o-HfO$_{2}$ (Pca2$_{1}$), $\mathrm{Si_{Hf}}$ center, charge +1, spin 1/2, about C1 symmetry, nucleus: Hf with 7 O at 2.04 to 2.32 Å, 3.54 Å from the atom with the most spin by DD-PBE0 on HSE06 geometries (remark: the electron may be partly the host's own; the isotropic part lacks core polarization) → isotropic hyperfine coupling constant of ¹⁷⁷Hf -5.20 MHz, ¹⁷⁷Hf dipolar HFC A$_{dip}$ (A∥ = A$_{iso}$ + 2A_dip) 0.16 MHz